compound & symmetry & system & method & result \\
\hline
FeMn2Si2 & Immm & on the lattice of FeTi2Si2 & vdW-DF-cx & density of states within about 0.2 eV of the Fermi level 0.614 states/eV per atom; spin polarisation near the Fermi level -26.67 %; largest spin moment on one atom 2.973 μB \\
SrMg2Cd6 & Immm & - & PBEsol & volume 23.3 Å³ per atom \\